formula; space group; case; functional; remark; result
sphalerite-type GaN with Be and Si occupying 16.7% and 16.7% of the cation sublattice, respectively; -; 0 GPa, Ga32Be8Si8N48 quasirandom supercell, single configuration; r2SCAN+rVV10; -; volume per cation site 20.58 Å³
AlN; -; aluminum-site yttrium adjacent to aluminum-site zirconium (Y_{Al}–Zr_{Al}), charge 0, spin 1/2, about Cs symmetry, nucleus: Al with 4 N at 1.82 to 1.91 Å, 3.29 Å from the atom with the most spin, mean of 2 alike; PBEsol on HSE06 geometries; -; "quadrupole coupling eQVzz/h of ²⁷Al 3.29 MHz; net spin on the atom (in its Voronoi cell) 0.009 electrons"
gas-phase proton-transfer reaction WCl4F + HF → WCl3F2 + HCl; -; -; transition-state theory with Eckart tunneling on ωB97M-V//ωB97X-D3(BJ); "this method missed its lab check on rates; strong spin-orbit coupling is left out"; "log10 of the reaction probability per collision (100 °C, high-pressure limit) -3.9; log10 of the reaction probability per collision (200 °C, high-pressure limit) -3.9; log10 of the reaction probability per collision (300 °C, high-pressure limit) -3.9; log10 of the reaction probability per collision (400 °C, high-pressure limit) -3.9"
the reaction CH3OH* → CH3* + OH* on Ru(0001) precovered with 3.1 Me-amd per nm²; -; 1.59 nm² cell, Me-amd: N,N'-dimethylacetamidinate; optB88-vdW//rev-vdW-DF2; not checked against measurements; reaction energy (each species adsorbed separately) -0.56 eV
the reaction Ru(CH3NC(CH3)NCH2)(Me-amd)(CO)2* → Ru(Me-amd)(CO)2* + CH3NC(CH3)NCH2* on Al/Ru-terminated RuAl(110); -; Me-amd: N,N'-dimethylacetamidinate; RPBE//rev-vdW-DF2; this method puts whole depositions too far uphill; reaction energy (each species adsorbed separately) -0.58 eV
TiSi2; Fddd; vacancy-assisted rhodium migration, Rh substituting for Si with an Si vacancy as the initial state, lowest-energy complex placing Rh on an Ti site, a < b < c setting, rich conditions bounded by elemental references or zero vacancy formation energy, no competing phases considered; optB86b-vdW on r2SCAN geometries; "the same calculation in r2SCAN missed its lab check; diffusion in real samples may be far faster"; "activation energy of diffusion with equilibrium vacancies (Ti-rich) 1.90 eV; activation energy of diffusion with equilibrium vacancies (Si-rich) 2.73 eV"
amorphous 2:3:1 indium-gallium-zinc oxide; -; "Ga atom (neighbours O at 1.80, 1.87, 1.87 and 1.88 Å; nearest metal Ga at 3.15 Å; 2.41 Å from the defect) at interstitial H (charge +1; as a hydroxyl; nearest metals Zn at 2.3 Å, Zn at 2.4 Å, Ga at 2.4 Å, Ga at 2.5 Å and In at 3.0 Å)"; HSE06 on r2SCAN geometries; "such values missed their lab check; a learned potential made the glass; the sign means little, as η is near 1"; "quadrupole coupling C_Q of ⁷¹Ga -20.8 MHz; field-gradient asymmetry η 0.96"
beta-Ga2O3; -; gallium-site potassium (K_{Ga}), charge -1, spin 1/2, on the Ga site with 6 O at a mean 2.00 Å, about C1 symmetry, nucleus: Ga with 6 O at 1.94 to 2.08 Å, 4.13 Å from the atom with the most spin; DFT-HSE06; this charge is never the stable one; "quadrupole coupling eQVzz/h of ⁶⁹Ga 11.0 MHz; field-gradient asymmetry η 0.34; net spin on the atom (in its Voronoi cell) 0.001 electrons; net s spin on the atom (in its PAW sphere) -0.001 electrons; net d spin on the atom (in its PAW sphere) 0.001 electrons"